Simulation summary

1. Ca2Cl9Rb3Sr [P-3m1]: r2SCAN+rVV10 quadrupole coupling size (Ca) 0.114 MHz, highest NQR line (Ca) 0.024 MHz
2. CaLaPtZn [Amm2]: r2SCAN meta-GGA resistivity times mean free path along worst axis 25.4 ×10⁻¹⁶ Ω m²